compound & symmetry & theory & result \\
\hline
orthorhombic Mg5Pd6As & Cmmm & r2SCAN meta-GGA & mean Bader basin volume (Mg) 5.5 Å³; mean Bader basin volume (Pd) 23.8 Å³; mean Bader basin volume (As) 17.6 Å³ \\
monoclinic Zn2NpI8 & C2/m & r2SCAN+rVV10 & mean Bader basin volume (Zn) 15.4 Å³; mean Bader basin volume (Np) 21.3 Å³; mean Bader basin volume (I) 47.8 Å³ \\
tetragonal Ca3ScPt4 & P4/mmm & r2SCAN meta-GGA & mean Bader basin volume (Ca) 12.5 Å³; mean Bader basin volume (Sc) 10.1 Å³; mean Bader basin volume (Pt) 28.1 Å³ \\
orthorhombic ScPd3Sn2 & Cmmm & r2SCAN meta-GGA & mean Bader basin volume (Sc) 10.3 Å³; mean Bader basin volume (Pd) 19.7 Å³; mean Bader basin volume (Sn) 19.5 Å³ \\
rhombohedral Pd2Cu2Sb & R-3m & r2SCAN meta-GGA & mean Bader basin volume (Pd) 16.6 Å³; mean Bader basin volume (Cu) 12.2 Å³; mean Bader basin volume (Sb) 17.3 Å³ \\
tetragonal CaNiAgGe & P4/nmm & r2SCAN meta-GGA & mean Bader basin volume (Ca) 14.2 Å³; mean Bader basin volume (Ni) 14.2 Å³; mean Bader basin volume (Ag) 26.6 Å³; mean Bader basin volume (Ge) 24.0 Å³ \\
tetragonal Ti4SiP & P4/mcc & r2SCAN meta-GGA & mean Bader basin volume (Ti) 12.8 Å³; mean Bader basin volume (Si) 19.8 Å³; mean Bader basin volume (P) 18.6 Å³ \\
triclinic RbCoAsF6 & P1 & r2SCAN+U & mean Bader basin volume (Rb) 27.2 Å³; mean Bader basin volume (Co) 10.6 Å³; mean Bader basin volume (As) 13.9 Å³; mean Bader basin volume (F) 16.0 Å³ \\